First-principles data

* beta-Si3N4 (space group P63/m), Pt on Si's site: DD-RSH-CAM lowest stable charge -4 e
* H dopant at the coincidence-site-lattice interface between Ru(0001) and two stacked graphene sheets, most stable site, one solute atom per 0.82 nm², matched at 13:16 surface cells, rotated by 13.9°, graphene strained by -1% and -1%: r2SCAN+rVV10 (remark: an idealized interface, with no sites tried inside the graphene) shortest H-Ru distance from the solute 1.81 Å, shortest H-C distance from the solute 2.22 Å, Bader charge of the H solute -0.26 e, Hirshfeld magnetic moment of the H solute 0.00 μB, Voronoi volume of the H solute 9.5 Å³
* gas-phase ion-pair formation e⁻ + TiPhCl3 → TiCl3⁻ + Ph⁺ + e⁻: PBE0-D3(BJ)//ωB97X-D3(BJ) (remark: not checked against measurements) thermochemical threshold energy at 0 K 8.79 eV
* *CH3C(O)2CHC(CH2)O + *O → *CH3C(O)2CHC(CH)O + *OH on Mo(110): rev-vdW-DF2 (remark: not checked against measurements) reaction energy (each species adsorbed separately) 0.87 eV